Calculated properties

Formula  Space group  Case  Functional  Result
ruthenium diboride  Pmmn  tin substituting for ruthenium, substitution level 1/8  AM05  DOS near E$_{F}$ (about ±0.4 eV) 0.323 states/eV per atom
CrSi$_{4}$P$_{4}$  P1  -  r²SCAN  DOS near E$_{F}$ (about ±0.4 eV) 0.188 states/eV per atom; maximum local spin moment 2.250 μ_B
VTa$_{4}$NbC$_{6}$  P3m1  neutral tantalum vacancy (site 1 of 4), simulation box of 48 atoms  MS0  DOS near E$_{F}$ (about ±0.4 eV) 0.326 states/eV per atom
NbAgIn$_{2}$  P4/mmm  lithium substituting for silver, substitution level 1/8  r²SCAN  DOS near E$_{F}$ (about ±0.4 eV) 0.315 states/eV per atom
B11 TiAg  P4/nmm  antimony substituting for titanium, substitution level 1/16  r²SCAN  DOS near E$_{F}$ (about ±0.4 eV) 0.570 states/eV per atom
Ti$_{2}$AlN MAX phase  -  lead substituting for titanium, 2.78% Pb substitution  r²SCAN  DOS near E$_{F}$ (about ±0.4 eV) 0.419 states/eV per atom
Ba$_{3}$Sc$_{2}$BiO$_{9}$  P-3m1  neutral barium vacancy (site 2 of 2), simulation box of 30 atoms  vdW-DF3-opt1  DOS near E$_{F}$ (about ±0.4 eV) 0.797 states/eV per atom
Ag$_{5}$Cu$_{3}$  Cm  neutral silver vacancy (site 2 of 4), simulation box of 32 atoms  TM  DOS near E$_{F}$ (about ±0.4 eV) 0.293 states/eV per atom
In$_{3}$BiTe$_{4}$  I4/mmm  neutral tellurium vacancy (next to 2 Bi and 4 In), simulation box of 32 atoms  HSE06  DOS near E$_{F}$ (about ±0.4 eV) 0.346 states/eV per atom
ordered Sn$_{0.3}$Si$_{0.7}$  Imm2  neutral silicon vacancy (site 1 of 7), simulation box of 30 atoms  r²SCAN  DOS near E$_{F}$ (about ±0.4 eV) 0.193 states/eV per atom
Sr3Au4Cu2  C2/m  neutral Cu vacancy, 27-atom cell  HSE06  DOS near E$_{F}$ (about ±0.4 eV) 0.330 states/eV per atom
Pt$_{3}$Ag$_{3}$Te$_{8}$  R-3m  neutral platinum interstitial, simulation box of 28 atoms  r²SCAN+D3(BJ)-ATM  DOS near E$_{F}$ (about ±0.4 eV) 0.461 states/eV per atom
Sc4Rh7Ge6  Im-3m  Nb substituting for Sc, 1 in 8  r²SCAN+D3(BJ)+SOC  DOS near E$_{F}$ (about ±0.4 eV) 0.404 states/eV per atom
Mo$_{2}$GaC MAX phase  -  zinc substituting for gallium, substitution level 1/8  AM05  DOS near E$_{F}$ (about ±0.4 eV) 0.580 states/eV per atom
Sr$_{2}$AsPF$_{2}$  Pm  -  PBEsol+D3(BJ)  DOS near E$_{F}$ (about ±0.4 eV) 0.160 states/eV per atom
cobalt distannide  I4/mcm  palladium substituting for cobalt, substitution level 1/8  LDA  DOS near E$_{F}$ (about ±0.4 eV) 0.534 states/eV per atom
BaCaFe2O6  P4/mmm  Sr substituting for Ca, 1 in 4  PBEsol  DOS near E$_{F}$ (about ±0.4 eV) 0.246 states/eV per atom; spin polarisation in the vicinity of the Fermi level -33.26 %; net spin magnetisation per cell 27.45 μ_B; maximum local spin moment 2.679 μ_B
6R-TaSe2  R3m  Te substituting for Ta (site 2 of 2), 1 in 8  rVV10  DOS near E$_{F}$ (about ±0.4 eV) 0.489 states/eV per atom
Ni$_{2}$AuInSb  P3m1  neutral nickel interstitial, simulation box of 45 atoms  BLYP  DOS near E$_{F}$ (about ±0.4 eV) 0.451 states/eV per atom
NbTi$_{3}$O$_{8}$  Cm  neutral oxygen vacancy (site 6 of 8), simulation box of 36 atoms  PBEsol  DOS near E$_{F}$ (about ±0.4 eV) 0.471 states/eV per atom
Hf$_{4}$ZrS$_{9}$Te  P3m1  neutral sulfur vacancy (site 8 of 9), simulation box of 45 atoms  HSE12  DOS near E$_{F}$ (about ±0.4 eV) 0.222 states/eV per atom
CaLa$_{2}$CBi  P4/mmm  -  SOGGA  DOS near E$_{F}$ (about ±0.4 eV) 0.555 states/eV per atom
Mg$_{2}$Ni$_{3}$B  R-3m  neutral magnesium antisite on the nickel site, simulation box of 24 atoms  PBEsol  DOS near E$_{F}$ (about ±0.4 eV) 0.445 states/eV per atom
Sn$_{4}$AsSeS$_{2}$  P2/m  iodine substituting for sulfur (site 1 of 2), substitution level 1/8  HSE06  DOS near E$_{F}$ (about ±0.4 eV) 0.256 states/eV per atom
ZrTa$_{2}$MoSi$_{2}$  Fmm2  -  PBEsol  DOS near E$_{F}$ (about ±0.4 eV) 0.693 states/eV per atom
Hf$_{3}$VC$_{4}$  Pm-3m  tungsten substituting for hafnium, substitution level 1/12  r²SCAN+SOC  DOS near E$_{F}$ (about ±0.4 eV) 0.330 states/eV per atom
ordered Ta$_{0.625}$Nb$_{0.375}$C  R-3m  oxygen substituting for carbon (site 1 of 4), 12.5% O substitution  optB86b-vdW  DOS near E$_{F}$ (about ±0.4 eV) 0.357 states/eV per atom
φ-AgIn2  I4/mcm  Ru substituting for In, 6.25% Ru  WC  DOS near E$_{F}$ (about ±0.4 eV) 0.432 states/eV per atom
PtAu$_{5}$Zn$_{2}$  R-3m  two widely spaced dopants  r²SCAN  DOS near E$_{F}$ (about ±0.4 eV) 0.332 states/eV per atom
RhPtPd$_{6}$  P4/mmm  neutral rhodium vacancy, simulation box of 32 atoms  PBEsol  DOS near E$_{F}$ (about ±0.4 eV) 1.672 states/eV per atom
ordered In$_{2.5}$Ga$_{0.5}$S$_{4}$  I-4  neutral hydrogen interstitial, simulation box of 28 atoms  LDA  DOS near E$_{F}$ (about ±0.4 eV) 0.227 states/eV per atom
Pt3Pd5  R-3m  neutral Pd vacancy (site 1 of 3), 32-atom cell  HLE17  DOS near E$_{F}$ (about ±0.4 eV) 1.577 states/eV per atom